First-principles data

According to r²SCAN+rVV10, SF6 on the fluorinated rutile SnO2(110) surface carrying 4.7 terminal and 4.7 bridging F atoms per nm² (molecular adsorption, coverage 0.78 nm⁻²) has a shortest adsorbate-surface F(ads)···Sn(surf) contact (non-bonded) of 3.46 Å and a largest S-F bond length change upon adsorption of 0.009 Å.